Relaxed structures from a DFT study of an O vacancy near the interface of SiO2 on the polar faces of 4H-SiC

They can include metastable forms and reference structures, such as a clean host or a free molecule. Learned potentials proposed many of the starting structures, and made any amorphous part.

A reaction's end (C91H10O62Si120), relaxed in r2SCAN:
283
Lattice="11.0972 0 0 -0.4268 11.089 0 -0.8096 0.6209 25.9901" pbc="T T T"
C 4.084 4.633 0.493
C 3.188 7.626 0.619
C 7.966 1.031 0.736
C 4.939 1.633 0.652
C 0.979 5.302 0.729
C 6.177 6.863 0.731
C 8.277 9.009 0.723
C 2.325 10.561 0.748
C 10.854 0.102 0.761
C 1.894 2.38 0.753
C 10.021 3.042 0.778
C 7.044 3.884 0.778
C 9.185 6.067 0.805
C 0.193 8.284 0.796
C 5.313 9.815 0.778
Si 3.636 2.899 1.228
Si 2.771 5.852 1.154
Si 6.604 2.17 1.349
Si 5.752 5.128 1.294
Si 4.891 8.084 1.335
Si 1.907 8.816 1.332
Si 7.041 10.311 1.272
Si 1.464 0.657 1.371
Si 0.613 3.574 1.377
Si 8.747 4.311 1.383
Si -0.217 6.583 1.43
Si 7.861 7.314 1.387
Si 9.989 9.491 1.375
Si 4.04 11.04 1.358
Si 9.64 1.355 1.491
C 2.76 5.84 3.117
C 6.602 2.147 3.236
C 3.628 2.897 3.159
C 5.738 5.107 3.197
C 4.886 8.071 3.22
C 1.913 8.803 3.224
C 7.041 10.307 3.194
C 4.042 11.033 3.238
C 1.476 0.665 3.254
C 9.609 1.383 3.327
C 0.626 3.606 3.257
C 8.745 4.353 3.258
C -0.218 6.569 3.284
C 7.886 7.313 3.257
C 10.008 9.515 3.259
Si 5.317 3.383 3.842
Si 2.349 4.124 3.816
Si 4.457 6.338 3.821
Si 1.505 7.069 3.843
Si 6.598 8.568 3.844
Si 6.178 0.425 3.86
Si 3.192 1.176 3.852
Si 0.218 1.892 3.916
Si 8.307 2.628 3.888
Si 10.453 4.84 3.889
Si 7.446 5.587 3.861
Si 9.592 7.801 3.896
Si 3.613 9.304 3.864
Si 0.627 10.023 3.876
Si 8.734 10.746 3.898
C 5.32 3.377 5.744
C 2.35 4.123 5.731
C 4.461 6.34 5.728
C 1.5 7.07 5.743
C 6.597 8.563 5.742
C 6.177 0.414 5.754
C 3.191 1.171 5.757
C 0.208 1.895 5.792
C 8.305 2.629 5.77
C 10.45 4.847 5.769
C 7.45 5.59 5.751
C 9.594 7.805 5.776
C 3.614 9.301 5.76
C 0.629 10.027 5.773
C 8.732 10.752 5.78
Si 1.489 0.666 6.403
Si 9.587 1.393 6.387
Si 6.593 2.135 6.379
Si 3.619 2.89 6.386
Si 0.647 3.626 6.381
Si 8.736 4.357 6.376
Si 5.736 5.108 6.364
Si 2.77 5.842 6.381
Si -0.208 6.575 6.374
Si 7.873 7.324 6.367
Si 4.891 8.064 6.373
Si 1.914 8.795 6.389
Si 10.019 9.53 6.402
Si 7.022 10.276 6.399
Si 4.043 11.024 6.391
C 5.733 5.111 8.248
C 7.869 7.331 8.244
C 1.486 0.67 8.294
C 9.584 1.391 8.261
C 6.589 2.127 8.263
C 3.62 2.885 8.287
C 0.651 3.627 8.261
C 8.739 4.357 8.254
C 2.766 5.841 8.282
C -0.205 6.581 8.251
C 4.893 8.063 8.27
C 1.914 8.796 8.281
C 10.018 9.535 8.286
C 7.021 10.28 8.291
C 4.041 11.021 8.289
Si 6.999 3.858 8.844
Si 9.169 6.114 8.834
Si 7.881 0.918 8.921
Si 4.889 1.652 8.943
Si 1.917 2.401 8.928
Si 10.046 3.106 8.857
Si 4.04 4.608 8.922
Si 1.06 5.346 8.916
Si 6.171 6.831 8.895
Si 3.195 7.565 8.921
Si 0.205 8.3 8.907
Si 8.303 9.046 8.909
Si 5.315 9.784 8.926
Si 2.338 10.523 8.919
Si -0.657 11.266 8.913
C 10.057 3.096 10.719
C 6.991 3.85 10.696
C 9.168 6.12 10.684
C 7.884 0.923 10.832
C 1.913 2.41 10.836
C 4.044 4.61 10.831
C 1.057 5.343 10.827
C 6.172 6.83 10.794
C 3.198 7.568 10.829
C 0.199 8.296 10.799
C 8.301 9.045 10.805
C 5.315 9.784 10.832
C 2.333 10.524 10.809
C -0.662 11.275 10.806
C 4.886 1.651 10.873
Si 8.738 4.355 11.115
Si 1.478 0.676 11.418
Si 5.777 5.093 11.4
Si -0.252 6.562 11.408
Si 7.887 7.3 11.4
Si 1.902 8.8 11.428
Si 10.019 9.543 11.407
Si 9.592 1.426 11.462
Si 6.611 2.165 11.459
Si 3.607 2.902 11.508
Si 0.61 3.622 11.465
Si 2.77 5.844 11.464
Si 4.907 8.061 11.473
Si 7.026 10.28 11.45
Si 4.027 10.999 11.487
C 8.743 4.34 12.84
C 1.481 0.678 13.276
C 5.82 5.081 13.283
C -0.28 6.535 13.312
C 7.905 7.272 13.299
C 1.883 8.797 13.303
C 10.021 9.559 13.278
C 7.026 10.28 13.34
C 9.588 1.453 13.441
C 6.624 2.178 13.393
C 0.57 3.627 13.42
C 2.788 5.859 13.372
C 4.924 8.056 13.418
C 4.024 10.981 13.41
C 3.588 2.921 13.472
Si 7.641 5.439 13.815
Si 8.36 2.879 13.896
Si 10.2 4.794 13.867
Si 4.558 6.299 13.937
Si 1.425 7.074 13.909
Si 9.601 7.816 13.864
Si 0.622 10.046 13.897
Si 8.734 10.778 13.945
Si 6.174 0.429 13.973
Si 3.167 1.148 13.973
Si 0.229 1.875 14.003
Si 5.352 3.413 13.975
Si 6.667 8.528 13.979
Si 3.56 9.217 14.042
Si 2.251 4.195 14.054
C 8.724 4.407 15.165
H 1.263 7.15 15.356
O 9.543 7.949 15.496
O 0.673 10.213 15.544
O 6.067 0.439 15.59
O 2.96 1.028 15.606
O 5.514 3.624 15.609
O 4.794 6.165 15.568
O 6.993 8.567 15.615
O 8.74 10.523 15.579
O 0.429 1.663 15.665
O 1.997 4.478 15.672
O 3.326 8.945 15.66
Si 8.493 9.011 16.149
Si 1.531 0.548 16.23
H 8.704 4.447 16.252
Si 5.188 4.914 16.534
H 10.393 1.748 17.108
Si 2.399 5.131 17.109
O 2.441 6.747 17.105
Si 3.075 8.245 17.117
Si 6.221 0.755 17.151
O 7.446 1.79 17.334
O 3.881 4.569 17.423
O 4.879 1.466 17.736
O 6.28 5.281 17.664
O 8.764 8.96 17.717
O 4.539 8.177 17.787
O 1.214 11.507 17.831
O 6.075 10.411 17.871
O 10.012 1.525 17.969
O 2.082 9.103 18.068
O 1.497 4.582 18.336
Si 8.604 2.15 18.405
O 8.725 3.771 18.546
Si 5.575 9.067 18.633
O 8.951 6.482 18.722
Si 1.462 10.324 18.937
Si 8.391 7.99 18.952
O 6.777 8.069 19.043
Si 4.55 2.221 19.137
O 2.984 2.596 19.273
Si 5.881 5.042 19.259
O 5.482 3.487 19.419
Si 8.703 5.077 19.508
O 0.048 10.015 19.646
Si 1.878 3.699 19.657
H 4.831 5.94 19.727
O 8.158 1.44 19.793
O 4.838 9.552 19.974
O 0.52 3 20.202
O 7.223 5.234 20.151
O 2.488 10.674 20.162
O 4.966 1.161 20.274
O 9.036 8.591 20.294
O 9.797 4.872 20.674
Si 4.04 10.769 20.652
Si 10.091 9.69 20.829
O 2.444 4.638 20.881
Si 8.665 1.16 21.297
Si -0.514 3.601 21.312
O 9.256 10.982 21.336
O 9.518 2.474 21.738
O 1.067 6.679 21.77
H 5.818 7.916 21.853
H 6.249 7.317 21.95
O -0.208 9.019 22.071
O 7.339 0.919 22.225
Si 1.678 5.231 22.188
O 4.482 10.674 22.204
O 0.428 4.207 22.51
Si 0.219 7.634 22.765
Si 5.614 11.468 23.063
O 9.969 6.816 23.209
O 2.596 5.482 23.499
O 5.241 1.477 23.912
O 1.191 7.911 24.038
O 8.835 4.462 24.105
O 4.221 3.704 24.237
O 6.144 10.457 24.195
O 9.748 2.003 24.311
O 5.147 6.046 24.332
O 3.996 8.222 24.287
O 2.394 10.13 24.324
O -0.007 11.232 24.334
O 2.629 1.607 24.367
O 8.678 10.328 24.372
Si 9.566 5.896 24.471
Si 3.761 5.19 24.6
Si 4.097 2.204 24.764
Si 5.432 7.6 24.833
Si 2.485 8.574 24.759
Si 7.284 9.519 24.845
Si 1.5 11.332 24.893
Si 9.611 11.59 24.886
Si 8.801 3.11 25.042
O 7.446 2.129 25.326
O -0.123 5.704 25.291
O 8.478 6.785 25.325
H 1.003 3.013 25.648
H 6.266 4.492 25.674
H -0.64 8.861 25.691
H 4.471 10.447 25.676

A reaction's end (C91H10O62Si120), relaxed in r2SCAN:
283
Lattice="11.0972 0 0 -0.4268 11.089 0 -0.8096 0.6209 25.9901" pbc="T T T"
C 4.076 4.598 0.509
C 6.181 6.865 0.629
C 3.19 7.617 0.627
C 8.354 9.064 0.605
C 8.021 1.066 0.706
C 4.968 1.631 0.682
C 0.978 5.325 0.717
C 10.919 0.184 0.801
C 1.925 2.401 0.782
C 10.032 3.115 0.828
C 7.068 3.901 0.772
C 9.193 6.099 0.81
C 0.219 8.318 0.787
C 5.352 9.82 0.752
C 2.362 10.566 0.775
Si 2.772 5.843 1.158
Si 7.093 10.335 1.211
Si 6.642 2.184 1.342
Si 3.66 2.892 1.265
Si 5.763 5.132 1.267
Si 7.879 7.362 1.29
Si 4.911 8.087 1.296
Si 1.93 8.825 1.347
Si 1.518 0.686 1.414
Si 0.636 3.605 1.395
Si 8.756 4.356 1.412
Si -0.207 6.614 1.422
Si 10.033 9.546 1.351
Si 4.081 11.038 1.373
Si 9.672 1.411 1.506
C 2.772 5.846 3.117
C 6.633 2.163 3.23
C 3.653 2.903 3.182
C 5.754 5.125 3.175
C 7.894 7.349 3.193
C 4.906 8.08 3.19
C 1.932 8.813 3.232
C 10.032 9.544 3.24
C 7.073 10.325 3.154
C 4.072 11.038 3.246
C 1.512 0.683 3.283
C 9.632 1.413 3.337
C 0.649 3.627 3.271
C 8.756 4.382 3.275
C -0.203 6.591 3.276
Si 6.21 0.437 3.848
Si 5.344 3.399 3.838
Si 2.37 4.134 3.829
Si 7.458 5.623 3.839
Si 4.473 6.351 3.806
Si 1.519 7.08 3.844
Si 6.617 8.589 3.812
Si 3.225 1.184 3.872
Si 0.242 1.912 3.927
Si 8.327 2.653 3.896
Si 10.469 4.863 3.892
Si 9.601 7.827 3.867
Si 3.637 9.31 3.859
Si 0.649 10.038 3.88
Si 8.755 10.769 3.884
C 6.198 0.426 5.745
C 5.34 3.392 5.74
C 2.368 4.134 5.739
C 7.461 5.615 5.735
C 4.475 6.353 5.717
C 1.514 7.081 5.742
C 6.611 8.579 5.72
C 3.214 1.18 5.769
C 0.226 1.908 5.799
C 8.32 2.646 5.773
C 10.465 4.863 5.769
C 9.603 7.821 5.755
C 3.631 9.31 5.755
C 0.644 10.038 5.774
C 8.747 10.767 5.769
Si 1.506 0.677 6.406
Si 9.601 1.406 6.386
Si 6.61 2.147 6.377
Si 3.639 2.902 6.389
Si 0.662 3.641 6.385
Si 8.747 4.377 6.37
Si 5.751 5.124 6.356
Si 2.785 5.854 6.38
Si -0.198 6.592 6.367
Si 7.884 7.343 6.355
Si 4.908 8.075 6.364
Si 1.93 8.805 6.387
Si 10.03 9.542 6.394
Si 7.039 10.287 6.389
Si 4.065 11.032 6.39
C 8.746 4.369 8.248
C 5.744 5.121 8.242
C -0.197 6.593 8.245
C 7.879 7.343 8.234
C 1.497 0.678 8.295
C 9.594 1.4 8.259
C 6.598 2.135 8.261
C 3.632 2.894 8.288
C 0.66 3.638 8.262
C 2.777 5.851 8.279
C 4.905 8.072 8.262
C 1.925 8.805 8.278
C 10.027 9.544 8.28
C 7.032 10.288 8.284
C 4.055 11.027 8.287
Si 7.007 3.867 8.84
Si 9.177 6.124 8.829
Si 7.89 0.925 8.918
Si 4.9 1.659 8.943
Si 1.926 2.41 8.928
Si 10.053 3.116 8.854
Si 4.05 4.618 8.92
Si 1.068 5.357 8.912
Si 6.181 6.839 8.89
Si 3.206 7.574 8.917
Si 0.214 8.31 8.903
Si 8.313 9.055 8.905
Si 5.327 9.79 8.924
Si 2.349 10.53 8.918
Si -0.648 11.274 8.911
C 10.059 3.101 10.716
C 6.994 3.854 10.693
C 9.172 6.125 10.68
C 7.888 0.927 10.83
C 1.918 2.415 10.834
C 4.048 4.615 10.829
C 1.061 5.349 10.823
C 6.177 6.835 10.789
C 3.204 7.573 10.825
C 0.204 8.302 10.795
C 8.306 9.05 10.801
C 5.321 9.788 10.83
C 2.338 10.529 10.807
C -0.658 11.279 10.804
C 4.89 1.655 10.873
Si 8.741 4.36 11.112
Si 1.482 0.68 11.415
Si 5.781 5.098 11.4
Si -0.248 6.567 11.405
Si 7.892 7.304 11.397
Si 1.907 8.804 11.425
Si 10.022 9.548 11.405
Si 7.03 10.284 11.449
Si 9.595 1.43 11.46
Si 6.615 2.168 11.46
Si 3.61 2.906 11.507
Si 0.612 3.627 11.461
Si 2.773 5.848 11.462
Si 4.911 8.064 11.471
Si 4.031 11.001 11.486
C 8.742 4.341 12.837
C 1.48 0.679 13.273
C 5.82 5.082 13.284
C -0.281 6.536 13.308
C 7.906 7.273 13.294
C 1.883 8.798 13.3
C 10.02 9.56 13.276
C 7.025 10.28 13.34
C 9.587 1.452 13.442
C 6.624 2.177 13.397
C 0.567 3.627 13.413
C 2.785 5.859 13.369
C 4.922 8.054 13.416
C 4.022 10.98 13.409
C 3.586 2.922 13.471
Si 7.641 5.44 13.813
Si 8.36 2.881 13.896
Si 10.2 4.795 13.863
Si 4.554 6.298 13.937
Si 1.424 7.075 13.906
Si 9.6 7.817 13.862
Si 0.622 10.046 13.892
Si 8.733 10.776 13.948
Si 6.17 0.426 13.977
Si 3.166 1.148 13.972
Si 0.227 1.876 14
Si 5.35 3.413 13.975
Si 6.664 8.526 13.974
Si 3.559 9.213 14.046
Si 2.245 4.195 14.051
C 8.725 4.408 15.163
H 1.263 7.152 15.353
O 9.539 7.945 15.494
O 0.67 10.212 15.539
O 6.043 0.418 15.593
O 2.953 1.028 15.604
O 5.504 3.619 15.609
O 4.772 6.155 15.57
O 6.984 8.558 15.609
O 8.734 10.511 15.583
O 0.422 1.661 15.662
O 1.968 4.475 15.667
O 3.326 8.923 15.663
Si 8.481 8.999 16.149
Si 1.523 0.547 16.227
H 8.705 4.447 16.25
Si 5.157 4.902 16.537
H 10.359 1.731 17.113
Si 2.365 5.111 17.114
O 2.417 6.727 17.115
Si 3.054 8.225 17.121
Si 6.179 0.727 17.158
O 7.406 1.758 17.339
O 3.847 4.541 17.415
O 4.837 1.437 17.744
O 6.233 5.272 17.679
O 8.73 8.925 17.72
O 4.504 8.159 17.821
O 1.198 11.499 17.828
O 6.033 10.386 17.883
O 9.973 1.499 17.97
O 2.048 9.09 18.051
O 1.459 4.554 18.337
Si 8.563 2.121 18.406
O 8.667 3.743 18.529
O 8.899 6.435 18.714
Si 5.542 9.051 18.665
Si 1.433 10.306 18.927
Si 8.358 7.949 18.951
Si 4.495 2.192 19.144
O 6.748 8.054 19.073
O 2.927 2.562 19.274
Si 5.82 5.02 19.268
O 5.419 3.466 19.42
Si 8.636 5.036 19.505
O 0.012 9.996 19.62
Si 1.813 3.657 19.659
H 4.77 5.919 19.739
O 8.123 1.427 19.802
O 4.823 9.542 20.015
O 0.448 2.957 20.195
O 7.163 5.204 20.155
O 2.45 10.639 20.162
O 4.913 1.141 20.288
O 9.04 8.52 20.287
O 9.711 4.799 20.681
Si 3.994 10.75 20.677
Si 10.067 9.65 20.805
O 2.37 4.583 20.897
Si 8.61 1.095 21.304
Si -0.592 3.535 21.317
O 9.197 10.918 21.303
O 9.473 2.39 21.796
O 1.045 6.642 21.8
O -0.211 9.005 22.049
O 7.269 0.835 22.199
Si 1.592 5.164 22.203
O 4.388 10.67 22.244
O 0.333 4.162 22.505
Si 0.173 7.615 22.755
Si 5.61 11.328 23.093
O 9.914 6.815 23.18
O 2.456 5.33 23.56
H 6.366 7.832 23.968
H 8.228 8.655 24.019
O 5.346 1.304 24.09
O 8.753 4.536 24.101
O 1.072 7.886 24.078
O 6.196 10.178 24.075
O 4.19 3.574 24.198
O 3.826 8.048 24.204
O 5.002 5.846 24.311
O 2.365 10.063 24.339
O 8.612 11.032 24.294
O 2.707 1.528 24.371
O 0.041 11.307 24.359
O 10.061 2.361 24.454
Si 9.535 5.93 24.467
Si 3.643 5.018 24.615
Si 5.22 7.39 24.735
Si 7.652 9.8 24.706
Si 4.157 2.109 24.806
Si 2.392 8.51 24.768
Si 10.194 0.829 24.944
Si 1.543 11.3 24.924
Si 8.857 3.243 25.087
O 7.568 2.176 25.308
O -0.153 5.705 25.286
O 8.458 6.782 25.343
H 4.494 10.443 25.649
H 1.041 3.028 25.677
H 6.305 4.512 25.668
H -0.598 8.89 25.68

A reaction's end (C91H10O62Si120), relaxed in r2SCAN:
283
Lattice="11.0972 0 0 -0.4268 11.089 0 -0.8096 0.6209 25.9901" pbc="T T T"
C 4.081 4.639 0.491
C 3.186 7.632 0.617
C 7.963 1.037 0.734
C 4.936 1.639 0.65
C 0.976 5.308 0.727
C 6.174 6.869 0.729
C 8.274 9.015 0.721
C 2.322 10.567 0.746
C 10.851 0.108 0.759
C 1.892 2.386 0.751
C 10.019 3.048 0.776
C 7.041 3.89 0.776
C 9.182 6.073 0.803
C 0.19 8.29 0.794
C 5.31 9.821 0.776
Si 3.634 2.905 1.226
Si 2.768 5.858 1.152
Si 6.601 2.176 1.347
Si 5.749 5.134 1.292
Si 4.888 8.09 1.333
Si 1.905 8.822 1.33
Si 7.038 10.317 1.27
Si 1.461 0.663 1.369
Si 0.611 3.58 1.375
Si 8.745 4.317 1.381
Si -0.22 6.589 1.428
Si 7.858 7.32 1.385
Si 9.986 9.497 1.373
Si 4.038 11.046 1.356
Si 9.637 1.361 1.49
C 2.757 5.846 3.115
C 6.6 2.153 3.234
C 3.625 2.903 3.157
C 5.735 5.113 3.195
C 4.883 8.077 3.218
C 1.911 8.809 3.222
C 7.039 10.313 3.192
C 4.039 11.039 3.236
C 1.473 0.671 3.252
C 9.607 1.389 3.325
C 0.624 3.612 3.255
C 8.742 4.359 3.256
C -0.22 6.575 3.282
C 7.884 7.319 3.256
C 10.006 9.521 3.257
Si 3.189 1.182 3.85
Si 5.314 3.389 3.84
Si 2.346 4.13 3.814
Si 4.454 6.344 3.819
Si 1.502 7.075 3.841
Si 6.596 8.574 3.842
Si 6.175 0.431 3.858
Si 0.215 1.898 3.914
Si 8.304 2.634 3.886
Si 10.45 4.846 3.887
Si 7.444 5.593 3.859
Si 9.589 7.808 3.894
Si 3.611 9.31 3.862
Si 0.625 10.029 3.874
Si 8.732 10.752 3.896
C 5.317 3.383 5.742
C 2.348 4.129 5.729
C 7.447 5.596 5.749
C 4.458 6.346 5.726
C 1.498 7.077 5.741
C 6.594 8.569 5.74
C 6.174 0.42 5.752
C 3.188 1.177 5.755
C 0.206 1.901 5.79
C 8.302 2.635 5.768
C 10.448 4.853 5.767
C 9.591 7.811 5.774
C 3.611 9.307 5.758
C 0.627 10.033 5.771
C 8.729 10.758 5.778
Si 1.486 0.672 6.401
Si 9.584 1.399 6.386
Si 6.59 2.141 6.377
Si 3.617 2.897 6.384
Si 0.645 3.632 6.379
Si 8.733 4.364 6.374
Si 5.733 5.114 6.362
Si 2.767 5.848 6.379
Si -0.21 6.581 6.372
Si 7.87 7.33 6.365
Si 4.888 8.07 6.371
Si 1.912 8.802 6.387
Si 10.016 9.536 6.4
Si 7.02 10.282 6.397
Si 4.041 11.03 6.389
C 5.731 5.117 8.246
C -0.208 6.587 8.249
C 7.867 7.337 8.242
C 1.483 0.676 8.292
C 9.582 1.397 8.259
C 6.586 2.133 8.261
C 3.617 2.891 8.285
C 0.648 3.634 8.259
C 8.736 4.363 8.252
C 2.763 5.847 8.28
C 4.89 8.069 8.268
C 1.911 8.802 8.28
C 10.016 9.541 8.284
C 7.019 10.286 8.289
C 4.039 11.027 8.287
Si 6.997 3.864 8.842
Si 9.167 6.12 8.832
Si 7.878 0.924 8.919
Si 4.887 1.658 8.94
Si 1.914 2.407 8.926
Si 10.044 3.112 8.855
Si 4.037 4.614 8.92
Si 1.057 5.352 8.914
Si 6.168 6.837 8.893
Si 3.192 7.571 8.919
Si 0.202 8.306 8.905
Si 8.301 9.052 8.908
Si 5.313 9.79 8.924
Si 2.335 10.528 8.917
Si -0.66 11.272 8.911
C 10.054 3.102 10.717
C 6.988 3.855 10.694
C 9.165 6.126 10.682
C 7.881 0.929 10.83
C 1.911 2.416 10.834
C 4.041 4.616 10.829
C 1.055 5.349 10.825
C 6.169 6.836 10.792
C 3.196 7.574 10.827
C 0.196 8.302 10.796
C 8.299 9.051 10.803
C 5.313 9.79 10.83
C 2.33 10.53 10.807
C -0.665 11.281 10.804
C 4.883 1.657 10.871
Si 8.735 4.361 11.113
Si 1.475 0.682 11.416
Si 5.774 5.099 11.398
Si -0.254 6.568 11.406
Si 7.885 7.306 11.398
Si 1.899 8.806 11.426
Si 10.016 9.549 11.405
Si 7.023 10.286 11.448
Si 9.59 1.432 11.459
Si 6.609 2.171 11.457
Si 3.604 2.907 11.505
Si 0.607 3.628 11.463
Si 2.767 5.85 11.462
Si 4.904 8.067 11.471
Si 4.024 11.005 11.485
C 8.741 4.346 12.838
C 1.478 0.684 13.274
C 5.817 5.087 13.281
C -0.283 6.54 13.31
C 7.902 7.278 13.297
C 1.88 8.803 13.301
C 10.018 9.565 13.276
C 7.023 10.286 13.338
C 9.586 1.459 13.439
C 6.622 2.184 13.391
C 0.567 3.632 13.418
C 2.785 5.865 13.37
C 4.921 8.061 13.416
C 4.022 10.987 13.408
C 3.585 2.927 13.47
Si 7.638 5.445 13.813
Si 8.357 2.885 13.894
Si 10.198 4.8 13.865
Si 4.556 6.305 13.935
Si 1.423 7.08 13.907
Si 9.598 7.822 13.862
Si 0.619 10.051 13.895
Si 8.732 10.784 13.943
Si 6.172 0.435 13.971
Si 3.165 1.153 13.971
Si 0.226 1.881 14.001
Si 5.349 3.419 13.973
Si 6.664 8.534 13.977
Si 3.557 9.223 14.04
Si 2.249 4.201 14.052
C 8.721 4.412 15.163
H 1.261 7.156 15.354
O 9.541 7.955 15.494
O 0.67 10.219 15.542
O 6.065 0.445 15.588
O 2.957 1.034 15.604
O 5.511 3.63 15.606
O 4.791 6.17 15.566
O 6.991 8.573 15.613
O 8.737 10.528 15.577
O 0.427 1.669 15.663
O 1.994 4.483 15.67
O 3.323 8.951 15.658
Si 8.49 9.017 16.146
Si 1.528 0.554 16.228
H 8.701 4.453 16.25
Si 5.186 4.92 16.532
Si 6.218 0.761 17.149
H 10.391 1.755 17.107
Si 2.396 5.136 17.107
O 2.438 6.753 17.103
Si 3.072 8.25 17.115
O 7.444 1.796 17.332
O 3.879 4.575 17.421
O 4.877 1.473 17.734
O 6.277 5.287 17.663
O 8.761 8.965 17.715
O 4.536 8.182 17.785
O 1.211 11.512 17.829
O 6.072 10.417 17.869
O 10.009 1.531 17.967
O 2.079 9.109 18.066
O 1.494 4.588 18.334
Si 8.601 2.155 18.403
O 8.723 3.777 18.544
Si 5.572 9.073 18.63
O 8.948 6.487 18.719
Si 8.388 7.995 18.949
Si 1.459 10.329 18.935
O 6.775 8.075 19.04
Si 4.546 2.227 19.135
O 2.981 2.601 19.271
Si 5.878 5.048 19.258
O 5.479 3.494 19.418
Si 8.7 5.083 19.506
O 0.045 10.021 19.644
Si 1.875 3.705 19.654
H 4.829 5.947 19.725
O 8.155 1.445 19.791
O 4.836 9.558 19.972
O 7.22 5.239 20.149
O 0.517 3.006 20.2
O 2.485 10.68 20.16
O 4.964 1.167 20.272
O 9.033 8.597 20.292
O 9.794 4.878 20.672
Si 4.038 10.775 20.65
Si 10.088 9.696 20.827
O 2.442 4.644 20.878
Si 8.662 1.165 21.295
Si -0.517 3.607 21.31
O 9.253 10.988 21.334
O 9.515 2.48 21.736
O 1.064 6.685 21.768
H 5.812 7.916 21.842
H 6.251 7.326 21.953
O -0.211 9.024 22.069
O 7.337 0.924 22.223
Si 1.675 5.237 22.186
O 4.479 10.679 22.202
O 0.425 4.213 22.508
Si 0.216 7.64 22.763
Si 5.612 11.473 23.061
O 9.966 6.822 23.207
O 2.594 5.487 23.497
O 5.238 1.482 23.911
O 1.188 7.917 24.036
O 8.832 4.468 24.103
O 4.218 3.71 24.235
O 6.141 10.462 24.192
O 9.745 2.009 24.309
O 5.145 6.052 24.331
O 3.993 8.228 24.285
O 2.391 10.136 24.322
O -0.01 11.238 24.332
O 2.627 1.613 24.365
O 8.675 10.334 24.37
Si 9.563 5.902 24.469
Si 3.759 5.196 24.598
Si 4.094 2.21 24.762
Si 5.429 7.606 24.831
Si 2.482 8.58 24.757
Si 7.282 9.525 24.843
Si 1.498 11.338 24.891
Si 9.608 11.596 24.884
Si 8.798 3.116 25.04
O 7.443 2.135 25.324
O -0.126 5.71 25.289
O 8.475 6.791 25.323
H 1 3.019 25.646
H 6.263 4.498 25.672
H -0.643 8.867 25.689
H 4.469 10.453 25.674
